DFT results

An inhibitor layer of CF3COOH (bound by CF3COOH → C2OF3* + O* + ½ H2) on bare Mo(110) (1.54 nm² cell) was studied in rev-vdW-DF2//r²SCAN+rVV10 (remark: r2SCAN+rVV10 missed its lab check on layers' densities and losses; the first product reacted further), where its coverage-dependent reaction energy per added molecule (0 to 0.7 molecules per nm²) equals -4.08 eV, its coverage-dependent reaction energy per added molecule (0.7 to 1.3 molecules per nm²) equals -4.12 eV, its coverage-dependent reaction energy per added molecule (1.3 to 2 molecules per nm²) equals -3.81 eV, its coverage-dependent reaction energy per added molecule (2 to 2.6 molecules per nm²) equals -3.20 eV, its coverage-dependent reaction energy per added molecule (2.6 to 3.3 molecules per nm²) equals -3.31 eV and its coverage-dependent reaction energy per added molecule (3.3 to 3.9 molecules per nm²) equals -2.40 eV.

An inhibitor layer of butylsilane (bound by SiH3(nBu) → SiC4H11* + ½ H2) on bare W(110) (1.48 nm² cell) was studied in optB88-vdW//r²SCAN+rVV10 (remark: r2SCAN+rVV10 missed its lab check on layers' densities and losses), where its coverage-dependent reaction energy per added molecule (0 to 0.7 molecules per nm²) equals -2.39 eV, its coverage-dependent reaction energy per added molecule (0.7 to 1.3 molecules per nm²) equals -2.54 eV, its coverage-dependent reaction energy per added molecule (1.3 to 2 molecules per nm²) equals -2.51 eV, its coverage-dependent reaction energy per added molecule (2 to 2.7 molecules per nm²) equals -2.43 eV, its coverage-dependent reaction energy per added molecule (2.7 to 3.4 molecules per nm²) equals -2.85 eV and its coverage-dependent reaction energy per added molecule (3.4 to 4 molecules per nm²) equals -3.27 eV.